Calculated properties

Within CHGNet 0.3.0 (machine-learned potential), PuCoC2 (Amm2) (+2.25% biaxial strain parallel to (001), zero out-of-plane strain) (remark: without LO-TO splitting) is found to have an ω_max(Γ) of 1060 cm⁻¹.
YPtAlGe (Cmcm) was studied in SevenNet-l3i5 (machine-learned potential) (remark: doubtful: it relaxed to a cell whose proportions differ from the given one's by over 8%; without LO-TO splitting), where its ω_max(Γ) equals 326 cm⁻¹.